Compound & Space group & Case & Method & Result \\
\hline
RbUS2 & R-3m & - & r2SCAN+rVV10 & calculated energy gap 0.00 eV \\
rhombohedral LaAlO3 & R-3c & N on O's site next to a vacancy of Al & HSE06 & binding energy E_b (Fermi energy at mid-gap, positive means attraction) -0.88 eV; binding energy E_b (Fermi energy at the conduction band edge, positive means attraction) -0.99 eV \\